Simulation summary

* Cs3Ag2I [P4/mmm]: SevenNet-l3i5 (machine-learned potential) K_0 11 GPa
* Mg2ZnCdS4 [I-4]: PET-MAD-S 1.6 (machine-learned potential) K_0 63 GPa
* RbKTl2Ag4Te4 [C2/m]: r²SCAN K_0 28 GPa
* Ir6SnPb5 [R32]: GGA-PBEsol K_0 149 GPa
* Cd2MnCl6 [P-31m]: rVV10 K_0 25 GPa
* CsCd4P2As [P4/mmm]: GGA-PBEsol K_0 32 GPa
* MgSiF6 [R-3]: SevenNet-0 (machine-learned potential) K_0 38 GPa
* CaAg2SiSe4 [I222]: GGA-PBEsol K_0 44 GPa
* Ti2IrNiCu2Al2 [P-4m2]: PET-OMat-S (machine-learned potential) K_0 158 GPa
* Ca2AgInSe4 [I-42m]: PET-OMAD-S (machine-learned potential) K_0 40 GPa
* Al8P4As3Sb [P3m1]: GFN1-xTB (tight binding) K_0 69 GPa
* Fr2Cs3RbH6 [Cm]: PET-MAD-S 1.6 (machine-learned potential) K_0 11 GPa
* Sc2TiZn3 [Cmmm]: GGA-PBEsol K_0 95 GPa
* Mg2NbPd3 [P4/mmm]: GGA-PBEsol K_0 132 GPa
* TiV3In2C2 [P3m1]: PET-MAD-S 1.6 (machine-learned potential) K_0 132 GPa
* Mo2RhC [P63/mmc]: MACE-MPA-0 (machine-learned potential) K_0 205 GPa